With PBEsol, we obtain for BiNa3S4 [I-43m] a mh* (harmonic average over directions) of 0.918 m_e, a modulus of rigidity (Hill average) of 8.59 GPa, a Young's modulus E in the Hill approximation of 23.03 GPa, a C11 of 42.40 GPa and a C12 of 14.88 GPa.

Calculations on AlMg2NO2 [Cmc21] with r²SCAN (remark: doubtful) yield a mh* (harmonic average over directions) of 4.604 m_e.

Calculations on ordered PbS0.75Se0.25 [Pmmm] with MS-PBEl (remark: doubtful) yield a mh* (harmonic average over directions) of 0.134 m_e.

With mBEEF, we obtain for CdORb2Se2Zn [Cm] a mh* (harmonic average over directions) of 0.789 m_e.

With HLE16, we obtain for ordered In0.4Ga0.6P0.6As0.4 [R3m] a mh* (harmonic average over directions) of 0.218 m_e.

With r²SCAN, we obtain for F2Sr2Te [I4/mmm] a mh* (harmonic average over directions) of 0.640 m_e.

Calculations on ordered MgSiP1.5As0.5 [C2] with PBEsol yield a mh* (harmonic average over directions) of 0.311 m_e, a modulus of rigidity (Hill average) of 30.47 GPa, a Young's modulus E in the Hill approximation of 80.08 GPa, a Poisson's ratio (Voigt–Reuss–Hill average) of 0.314 and a speed of sound (longitudinal, polycrystalline) of 6.507 km s⁻¹.

With MS-PBEl, we obtain for ZnSbO2F [P21/m] a mh* (harmonic average over directions) of 1.488 m_e.